DFT results

In3LuNi3Y2 (Amm2) by MACE-MPA-0 (machine-learned potential) -> bulk modulus 82 GPa
ordered GaP0.8Sb0.2 (Cm) by SevenNet-0 (machine-learned potential) (remark: without LO-TO splitting) -> top optical phonon 340 cm⁻¹
In4AlAs5 (Cm) by GGA-PBEsol -> calculated gap between filled and empty levels 0.000 eV
(11-20) GaNiPtSc surface (P-6m2), 8.3-Å-thick slab by GGA-PBEsol -> calculated band gap 0.00 eV
ordered Sr0.5Ca0.5Ga2 (F-43m) by DFT-LDA -> density of states within about 0.4 eV of the Fermi level 0.468 states/eV per atom
(010) La2S3 surface (C2/m), 12.6-Å-thick slab by HSE -> calculated band gap 3.20 eV [measured: bulk La2S3 (phase not stated): band gap = 2.8 eV]
ordered TiPtGe0.6Si0.4 (R3m) by r²SCAN -> lattice constant a 4.181 Å, lattice constant c 51.26 Å
As2Cu2Hf (P-3m1), neutral point defect Li_i, supercell of 30 atoms by HSE -> density of states within about 0.4 eV of the Fermi level 0.190 states/eV per atom